Task: estimate the HSE06 ΔSCF on r²SCAN+rVV10 geometries result for a C atom (bonded to O and 2 C, and to O of the surface) of intact adsorbed hexafluoroacetylacetone (enol) on hydroxylated (-111) facet of m-HfO2 bearing 2.3 terminal and 2.3 bridging OH groups plus 2.3 adsorbed H2O per nm² (surface coverage 0.76 nm⁻²) (remark: not checked against measurements; at best metastable, as a reacted form is lower; a bond of the surface opens).
Answer: BE(C 1s) minus that of C bonded to O and 2 C in H(hfac) gas with non-H neighbors at 1.31, 1.36 and 1.52 Å -0.90 eV

Task: estimate the r²SCAN ΔSCF on r²SCAN+rVV10 geometries result for a C atom (in a molecule with no bond to the surface; bonded to 2 H, C and Si) of intact adsorbed Si(nPr)(OMe)3 on (101) surface of α-cristobalite SiO2 bearing 2.4 trimethylsiloxy and 2.4 OH groups per square nanometer (surface coverage 0.61 nm⁻²) (remark: not checked against measurements; one of several forms of this termination).
Answer: core-level C 1s binding-energy shift (relative to C bonded to 2 H, C and Si in gaseous Si(nPr)(OMe)3) -0.31 eV, initial-state part of the C 1s shift (relative to C bonded to 2 H, C and Si in gaseous Si(nPr)(OMe)3) 0.35 eV and final-state (screening) part of the C 1s shift (relative to C bonded to 2 H, C and Si in gaseous Si(nPr)(OMe)3) -0.66 eV